* In₃NAs₂ (space group No. 44), (100) surface plane, t_film = 8.0 Å: PBEsol mean nearest-neighbour distance 2.289 Å, separation of the film's two opposite outermost atomic planes 6.963 Å, shortest interatomic distance 2.075 Å
* Ni₃Mg₄ (space group No. 12): PBEsol formation energy per atom -0.03 eV per atom
* WNb2 (space group P-3m1), Ta substituting for W, under +1% of biaxial strain in the (0001) plane ({111} on the underlying cubic axes), 1 in 9: PBE lattice constant a 4.647 Å, length of lattice vector c 2.794 Å, average distance from the dopant site to its 8 nearest neighbors 2.859 Å, per-atom volume change ΔV/V0 0.370 %
* InB₂N₃ (space group No. 36): PBEsol calculated widest gap in the density of states around EF 0.841 eV, calculated ε(lowest unoccupied) − ε(highest occupied) 0.841 eV
* Ge5STe4 (space group Cm), (010) surface, 4.2 Å film: LDA electron affinity χ 4.17 eV
* WSSe (space group No. 8), 2D slab, 1-layer: LDA hole effective mass (harmonic mean over directions) 0.371 m₀
* ordered HfS₁.₇₅Se₀.₂₅ (space group No. 156): LDA calculated widest gap in the density of states around EF 0.581 eV, calculated ε(lowest unoccupied) − ε(highest occupied) 0.581 eV
* ordered In₀.₅Ga₀.₅As₀.₇₅Sb₀.₂₅ (space group No. 38): LDA formation energy per atom -0.18 eV per atom
* ordered Ge₀.₅Si₀.₅O₂ (space group No. 4), (001) surface plane, t_film = 14.1 Å: PBEsol electron affinity χ 5.23 eV
* Ge₁₁Si₄C (space group No. 6): PBE lattice constant a 6.806 Å, b-axis lattice constant 3.933 Å, length of lattice vector c 13.01 Å
* GaAl3N4 (space group Cm), (010) surface, 7.8 Å film: PBEsol VBM depth below vacuum 5.75 eV
* ZrSiC2 (space group P63mc), (11-20) surface, 8.2 Å film: PBE (remark: doubtful: it includes the strain energy of another functional's geometry) specific surface energy 1.04 J/m^2